Computed values

Q: What does r2SCAN+rVV10 give for Nb16Sn5C12 in P-6m2?
A: The enthalpy of formation is -0.58 eV per atom.

Q: What does hybrid DFT (HSE06) give for PbGe7O16 in P2?
A: The cell volume per atom is 16.2 Å^3/atom.